Compound, Theory, Remark, Reaction energy (each species adsorbed separately) [eV]
"O-transfer step from adsorbed CF₃C(O)O to the Ru(0001) surface, CF₃C(O)O* → CF₃CO* + O*", RPBE//rev-vdW-DF2, not checked against measurements, 0.09
"Mo(110) surface reaction step MoF₅(s) + BH₂(s) → MoF₄(s) + BH₂F(s), with (s) denoting an adsorbed surface species", RPBE//rev-vdW-DF2, this method puts whole depositions too far uphill, -0.25